Calculated properties

1. Ac2MgHfO6 in P21/c: HSE atomic volume 13.7 Å³/atom
2. Al1 Ga1 N2 Ti4 in P-6m2: r²SCAN formation energy -1.31 eV/atom
3. CaHgB4O8 in P-1: HSE static dielectric constant κ 6.5
4. Si1 Te1 Ti1 in P4/nmm: rev-vdW-DF2 atomic volume 19.8 Å³/atom
5. YThP2 in R-3m: PBEsol, fully quasi-harmonic full-QHA α_V/3 at room temperature (PBEsol) 7.7 ×10⁻⁶ K⁻¹
6. RbHgAs in Cmcm: r²SCAN atomic volume 35.7 Å³/atom
7. Ca1 Cd1 O6 Sn2 in R3: HSE theoretical band gap E_g 3.56 eV
8. PbCl2 in P-3m1: r2SCAN+rVV10 net magnetic moment μ 0.00 μB per atom